DFT results

| compound | space group | method | remark | energy of mixing from BiVO4 and SbVO4 in the I41/a structure [meV/atom] |
|---|---|---|---|---|
| tetragonal BiSbV$_{2}$O$_{8}$ | I$\bar{4}$ | DFT-PBEsol | doubtful: the cell and its end members may not have kept one structure | 2.267 |